Crystal & Symmetry & Theory & ΔH$_f$ [eV/atom] \\
\hline
RhMo$_2$Ti$_3$ & P4/mmm, no. 123 & rev-vdW-DF2 & -0.37 \\
Mg$_4$KSb$_3$ & R$\bar{3}$m, no. 166 & GGA-PBEsol & -0.45 \\